{"formula": "CuAl2", "sg": "No. 140", "case": "randomly placed Zn atoms on Al sites, c = 6.2/100 per lattice site, or 9% relative to Al sites only", "xc": "r2SCAN on PBEsol geometries", "approximate Cu share of the projected DOS at the Fermi level [%]": 53, "approximate Al share of the projected DOS at the Fermi level [%]": 40, "approximate Zn share of the projected DOS at the Fermi level [%]": 7}
{"formula": "Al3Ti", "sg": "No. 139", "case": "antisite disorder, D0₂₂, LRO parameter 0.50 on a scale from 0 (random) to 1 (ordered), ferromagnetic initial moments", "xc": "DFT-PBEsol", "remark": "a cell changed shape, which a film might not allow; relaxed without spin", "approximate Ti share of the projected DOS at the Fermi level [%]": 85, "approximate Al share of the projected DOS at the Fermi level [%]": 15}
{"formula": "Ta2N", "sg": "P-3m1", "case": "randomly placed F atoms on N sites, 12.1 per 100 lattice sites, or 36% of the N sites", "xc": "r2SCAN on PBEsol geometries", "remark": "the lattice partly rebuilt itself on relaxing; a cell changed shape, which a film might not allow", "approximate Ta share of the projected DOS at the Fermi level [%]": 96, "approximate N share of the projected DOS at the Fermi level [%]": 2, "approximate F share of the projected DOS at the Fermi level [%]": 2}
{"formula": "Mo", "sg": "No. 229", "case": "randomly placed Sn atoms on Mo sites, defect-to-lattice-site ratio 3.0:100", "xc": "r2SCAN on PBEsol geometries", "approximate Mo share of the projected DOS at the Fermi level [%]": 99, "approximate Sn share of the projected DOS at the Fermi level [%]": 1}